In2SeS2 (I41/amd, #141) was studied in r2SCAN, where its cell volume per atom equals 24.7 A^3/atom.
Within band alignment (HSE06, as a correction to r2SCAN), Bi4Ta2O11(001) surface (P-1, #2) (remark: about 1.2 eV more on a face of like energy) is found to have a HSE06 CBO vs. InP of 0.81 eV.
Within HSE06, Ba5Nb2O9(O2) (C2/c, #15) is found to have a ΔEf of -2.79 eV/atom.
The (11-24) surface of KCuTe (P63/mmc) was studied in r2SCAN, where its surface energy σ equals 0.34 J m⁻².
Within r2SCAN, Nd5Si3C(20-21) surface (P63/mcm, #193) (remark: perhaps lowered by a distortion) is found to have a surface energy σ of 0.87 J m⁻².
Within r2SCAN, rhombohedral AgSbTe2 is found to have a calculated bandgap energy of 0.00 eV. Measurements on AgSbTe2 (rocksalt, Fm-3m) find a band gap of 0.01 eV.
Within r2SCAN, ZrRhGe(100) surface (Pnma, #62) is found to have a surface energy σ of 2.17 J m⁻².
Within r2SCAN+U, MnV2O5 (Cmcm, #63) is found to have a magnetization M of 0.00 μB per atom.
SrPt3ZnB (P6/mmm) was studied in r2SCAN, where its G equals 67 GPa and its modulus of elasticity in tension equals 176 GPa.
Within r2SCAN, the (112) surface of Sr2Zn5Si3 (P4mm) (remark: on the Si side of (112), N next to Sr and Zn, H to Si) is found to have an EFS(NH3 dissociation, adjacent fragments, r²SCAN) of -0.92 eV.
ordered LiMg0.5Cd0.5As (P-4m2, #115) was studied in the study of doping limits (r2SCAN, against HSE06's band edges), where its CBM energy minus n-type Fermi-level pinning energy equals 0.37 eV and its p-type pinning energy relative to the VBM equals -0.08 eV.
chalcopyrite CuGaSe2 was studied in an optimally tuned hybrid with spin-orbit coupling, where its calculated bandgap energy equals 1.43 eV. Measurements on it find a band gap of 1.6 eV.